BLYP predicts that K1 Na3 O10 S4 (Pm) (remark: doubtful: it includes the strain energy of another functional's geometry) has a formation enthalpy of -1.5 eV per atom.